Simulation summary

1. SrBi2S4 in R-3m, ordered, space group R-3m, 20% unlike pairs: LDA (remark: doubtful: it includes the strain energy of another functional's geometry) total energy with respect to the R-3m configuration with 40% unlike-atom pairs 158.7 meV per atom
2. ordered Ca2AsCl0.5I0.5 in R3m, ordered, space group R3m, 20% unlike pairs: PBEsol total energy with respect to the R-3m configuration with 40% unlike-atom pairs 165.6 meV per atom